Computed values

## GdPd2Si2 [#139], -3% [001] uniaxial strain
HSE06 results
V/N: 17.1 Å3/atom

## Pb3CdTe4 [#166], +1.2% isotropic strain within the (0001) plane
HSE06 results
lattice parameter along the a axis: 4.586 angstrom
unit-cell parameter c: 43.75 angstrom
calculated density: 7.779 g/cm³
average nearest-neighbour interatomic distance: 3.191 angstrom
distance from lead to the closest atom in its first coordination shell: 3.246 angstrom
longest Pb–X distance (X = first-shell neighbor): 3.269 angstrom

## NbNi3 [Pmmn], +0.75% shear strain between [010] and [100]
r2SCAN results
electronic density of states near the Fermi level (within about 0.2 eV): 0.621 states/eV per atom
energy relative to the unstrained structure: 0.131 meV per atom
tangential stress: 0.447 GPa

## Pb2ZnHgTe4 [#10], at 6 GPa
r2SCAN results
electronic density of states near the Fermi level (within about 0.2 eV): 0.241 states/eV per atom

## MnZnS2 [P3m1], spins ferromagnetic
PBEsol results
V/N: 20.2 Å3/atom

## NbTe3 [#63]
r²SCAN+rVV10 results
lattice parameter along the a axis: 3.638 angstrom
lattice constant b: 13.50 angstrom
unit-cell parameter c: 8.715 angstrom
calculated density: 7.380 g/cm³
average nearest-neighbour interatomic distance: 2.838 angstrom

## TaCoTe2 [P21/c], at 6 GPa
PBEsol+DMFT results
largest persistent d-electron local moment in the paramagnet: 0.206 μB
maximum instantaneous local moment of a d shell: 1.391 μB
effective mass enhancement: 1.234

## PdHg6 [#166]
r2SCAN results
electronic density of states near the Fermi level (within about 0.2 eV): 0.320 states/eV per atom

## Pb2HgSnS4 [#166]
evGW@r²SCAN results
calculated lowest direct band-gap energy E_dir: 0.644 eV

## SrIn2O4 [I4/mmm]
r²SCAN+D3(BJ) results
lattice parameter along the a axis: 3.248 angstrom
unit-cell parameter c: 18.19 angstrom
calculated density: 6.598 g/cm³
average nearest-neighbour interatomic distance: 2.122 angstrom

## ScPt2Ni [#139]
HSE06 results
electronic density of states near the Fermi level (within about 0.2 eV): 0.419 states/eV per atom
spin polarisation near the Fermi level: -44.00 %
highest spin moment of any atom: 1.187 μB

## Mn2Fe2Pt4Ni5 [#8]
PBEsol results
net magnetic moment μ: 1.29 μ_B/atom

## ScTi4Tl5 [P4/mmm]
PBEsol results
ΔE_f: -0.03 eV atom⁻¹

## SrV2MoO8 [#12], -0.75% isotropic strain within the (010) plane
MACE-MPA-0 (machine-learned potential) results
energy relative to the unstrained structure: 0.571 meV per atom
mean in-plane stress σ_∥ (positive = tensile): -0.769 GPa

## monoclinic AlNbO4
HSE06 results
remark: doubtful
electron effective mass: 1.27 m_0

## La4Cu4O4SSe3 [#99]
HSE06 results
calculated energy band gap: 2.80 eV